DFT results

Q: What does PBEsol + Boltzmann transport give for L12 Al3Li(111) roughened by 0.5 monolayer of its own atoms on random lattice sites (mean of 2 samples, 111 Å² surface cell) (remark: the same calculation in r2SCAN missed its lab check on pure metals)?
A: The diffuseness 1 - p of electron scattering (share of drift momentum lost, 0 if specular) is 0.911 and the added resistivity times thickness per surface of a thick film is 12.88 μΩ cm nm.

Q: What does LAK + Boltzmann transport give for fluorite AuAl2(110) with a flat, clean surface (primitive surface cell) (remark: the same calculation in r2SCAN missed its lab check on pure metals; the bare face reconstructs in a wider cell)?
A: The diffuseness 1 - p of electron scattering (share of drift momentum lost, 0 if specular) is 0.228, the added resistivity times thickness per surface of a thick film (averaged over current directions) is 4.05 μΩ cm nm, the added resistivity times thickness per surface of a thick film (current along [1-10]) is 2.76 μΩ cm nm, the added resistivity times thickness per surface of a thick film (current along [001]) is 5.34 μΩ cm nm, the diffuseness 1 - p of electron scattering (share of drift momentum lost, 0 if specular) (before relaxation) is 0.213 and the added resistivity times thickness per surface of a thick film (if it were fully diffuse) is 17.77 μΩ cm nm.

Q: What does LAK + Boltzmann transport give for C49 ZrSi2(001) with a flat, clean surface (primitive surface cell) (remark: the same calculation in r2SCAN missed its lab check on pure metals)?
A: The diffuseness 1 - p of electron scattering (share of drift momentum lost, 0 if specular) is 0.313, the added resistivity times thickness per surface of a thick film (averaged over current directions) is 22.06 μΩ cm nm, the added resistivity times thickness per surface of a thick film (current along [100]) is 26.28 μΩ cm nm, the added resistivity times thickness per surface of a thick film (current along [010]) is 17.82 μΩ cm nm, the diffuseness 1 - p of electron scattering (share of drift momentum lost, 0 if specular) (before relaxation) is 0.301 and the added resistivity times thickness per surface of a thick film (if it were fully diffuse) is 70.51 μΩ cm nm.

Task: estimate the r2SCAN + Boltzmann transport result for Al-terminated CsCl-type NiAl(100) with one adsorbed Al atom per cell (131 Å² surface cell) (remark: this method missed its lab check on pure metals).
Answer: diffuseness 1 - p of electron scattering (share of drift momentum lost, 0 if specular) 0.261, added resistivity times thickness per surface of a thick film 2.97 μΩ cm nm, diffuse-scattering cross-section per defect 31.3 Å² and rise in resistivity times thickness over the clean surface's, scaled to one defect per nm² 3.56 μΩ cm nm

Q: What does LAK + Boltzmann transport give for D022 Al3Hf(112) with one adsorbed C atom per cell (116 Å² surface cell) (remark: the same calculation in r2SCAN missed its lab check on pure metals)?
A: The diffuseness 1 - p of electron scattering (share of drift momentum lost, 0 if specular) is 0.899, the added resistivity times thickness per surface of a thick film (averaged over current directions) is 23.76 μΩ cm nm, the added resistivity times thickness per surface of a thick film (current along [11-1]) is 29.44 μΩ cm nm, the added resistivity times thickness per surface of a thick film (current along [1-10]) is 18.09 μΩ cm nm, the diffuse-scattering cross-section per defect is 21.0 Å² and the rise in resistivity times thickness over the clean surface's, scaled to one defect per nm² is 5.56 μΩ cm nm.

Task: estimate the PBEsol + Boltzmann transport result for Si-terminated fluorite NiSi2(111) with 4.0 O atoms per nm², deposited at random and annealed (mean of 2 samples, cut with its top layer 0.78 Å above the next (Ni) layer, 151 Å² surface cell) (remark: the same calculation in r2SCAN missed its lab check on pure metals).
Answer: diffuseness 1 - p of electron scattering (share of drift momentum lost, 0 if specular) 0.722 and added resistivity times thickness per surface of a thick film 20.46 μΩ cm nm

Task: estimate the LAK + Boltzmann transport result for Ru-capped CsCl-type RhAl(110) (thin melt-quenched cap) (layer of 32 atoms per nm², mean of 2 samples, 100 Å² surface cell) (remark: the same calculation in r2SCAN missed its lab check on pure metals; a learned potential made the layer; so thin a layer can crystallize, which makes the result depend on the cell; a wider cell would probably scatter more).
Answer: diffuseness 1 - p of electron scattering (share of drift momentum lost, 0 if specular) 0.289, added resistivity times thickness per surface of a thick film (averaged over current directions) 8.46 μΩ cm nm, added resistivity times thickness per surface of a thick film (current along [001]) 6.58 μΩ cm nm and added resistivity times thickness per surface of a thick film (current along [1-10]) 10.75 μΩ cm nm

Task: estimate the PBEsol + Boltzmann transport result for silicon-terminated MnP-type PtSi(100) with an atomically flat, uncontaminated surface (cut with its top layer 0.81 Å above the next (Si) layer, primitive surface cell) (remark: the same calculation in r2SCAN missed its lab check on pure metals).
Answer: diffuseness 1 - p of electron scattering (share of drift momentum lost, 0 if specular) 0.214, added resistivity times thickness per surface of a thick film (averaged over current directions) 6.43 μΩ cm nm, added resistivity times thickness per surface of a thick film (current along [010]) 10.09 μΩ cm nm, added resistivity times thickness per surface of a thick film (current along [001]) 2.66 μΩ cm nm, diffuseness 1 - p of electron scattering (share of drift momentum lost, 0 if specular) (before relaxation) 0.245 and added resistivity times thickness per surface of a thick film (if it were fully diffuse) 30.10 μΩ cm nm

Q: What does PBEsol with spin–orbit coupling + Boltzmann transport give for bcc W(110) capped with a thin melt-quenched SiC layer (layer of 44 atoms per nm², mean of 2 samples, 114 Å² surface cell) (remark: the same calculation in r2SCAN missed its lab check; a learned potential made the layer)?
A: The diffuseness 1 - p of electron scattering (share of drift momentum lost, 0 if specular) is 0.709, the added resistivity times thickness per surface of a thick film (averaged over current directions) is 11.18 μΩ cm nm, the added resistivity times thickness per surface of a thick film (current along [001]) is 13.29 μΩ cm nm and the added resistivity times thickness per surface of a thick film (current along [1-10]) is 9.06 μΩ cm nm.

Q: What does PBEsol + Boltzmann transport give for bcc Mo(211) capped with a thin melt-quenched TaN layer (layer of 44 atoms per nm², mean of 2 samples, 146 Å² surface cell) (remark: the same calculation in r2SCAN missed its lab check; a learned potential made the layer)?
A: The diffuseness 1 - p of electron scattering (share of drift momentum lost, 0 if specular) is 0.782, the added resistivity times thickness per surface of a thick film (averaged over current directions) is 8.71 μΩ cm nm, the added resistivity times thickness per surface of a thick film (current along [1-1-1]) is 7.97 μΩ cm nm and the added resistivity times thickness per surface of a thick film (current along [01-1]) is 9.46 μΩ cm nm.

Q: What does LAK + Boltzmann transport give for rhodium-terminated CsCl-type RhAl(111) with an atomically flat, uncontaminated surface (primitive surface cell) (remark: the same calculation in r2SCAN missed its lab check on pure metals)?
A: The diffuseness 1 - p of electron scattering (share of drift momentum lost, 0 if specular) is 0.471, the added resistivity times thickness per surface of a thick film is 13.86 μΩ cm nm, the diffuseness 1 - p of electron scattering (share of drift momentum lost, 0 if specular) (before relaxation) is 0.471 and the added resistivity times thickness per surface of a thick film (if it were fully diffuse) is 29.40 μΩ cm nm.

Q: What does r2SCAN + Boltzmann transport give for fcc Ir(111) with one adsorbed H atom per cell (102 Å² surface cell) (remark: this method missed its lab check)?
A: The diffuseness 1 - p of electron scattering (share of drift momentum lost, 0 if specular) is 0.611, the added resistivity times thickness per surface of a thick film is 3.58 μΩ cm nm, the diffuse-scattering cross-section per defect is 10.7 Å² and the rise in resistivity times thickness over the clean surface's, scaled to one defect per nm² is 0.63 μΩ cm nm.

Task: estimate the r2SCAN + Boltzmann transport result for bcc Mo(100) with one adsorbed Ti atom per cell (159 Å² surface cell) (remark: this method missed its lab check; the bare face reconstructs in this cell).
Answer: diffuseness 1 - p of electron scattering (share of drift momentum lost, 0 if specular) 0.712, added resistivity times thickness per surface of a thick film 9.11 μΩ cm nm, diffuse-scattering cross-section per defect 12.4 Å² and rise in resistivity times thickness over the clean surface's, scaled to one defect per nm² 1.59 μΩ cm nm

Task: estimate the r2SCAN + Boltzmann transport result for Si-terminated fluorite CoSi2(111) under a thin melt-quenched Si3N4 layer (layer of 48 atoms per nm², mean of 2 samples, cut with its top layer 0.77 Å above the next (Co) layer, 147 Å² surface cell) (remark: this method missed its lab check on pure metals; a learned potential made the layer).
Answer: diffuseness 1 - p of electron scattering (share of drift momentum lost, 0 if specular) 0.811 and added resistivity times thickness per surface of a thick film 15.30 μΩ cm nm

Q: What does PBEsol + Boltzmann transport give for MnP-type NiSi(010) with one adsorbed Ti atom per cell (114 Å² surface cell) (remark: the same calculation in r2SCAN missed its lab check on pure metals)?
A: The diffuseness 1 - p of electron scattering (share of drift momentum lost, 0 if specular) is 0.766, the added resistivity times thickness per surface of a thick film (averaged over current directions) is 16.65 μΩ cm nm, the added resistivity times thickness per surface of a thick film (current along [100]) is 12.74 μΩ cm nm, the added resistivity times thickness per surface of a thick film (current along [001]) is 20.55 μΩ cm nm, the diffuse-scattering cross-section per defect is 42.4 Å² and the rise in resistivity times thickness over the clean surface's, scaled to one defect per nm² is 9.21 μΩ cm nm.

Q: What does LAK + Boltzmann transport give for fcc Cu(110) with a single Cl adatom per supercell (108 Å² surface cell) (remark: the same calculation in r2SCAN missed its lab check)?
A: The diffuseness 1 - p of electron scattering (share of drift momentum lost, 0 if specular) is 0.192, the added resistivity times thickness per surface of a thick film (averaged over current directions) is 2.53 μΩ cm nm, the added resistivity times thickness per surface of a thick film (current along [1-10]) is 1.72 μΩ cm nm, the added resistivity times thickness per surface of a thick film (current along [001]) is 3.34 μΩ cm nm, the diffuse-scattering cross-section per defect is 8.8 Å² and the rise in resistivity times thickness over the clean surface's, scaled to one defect per nm² is 1.16 μΩ cm nm.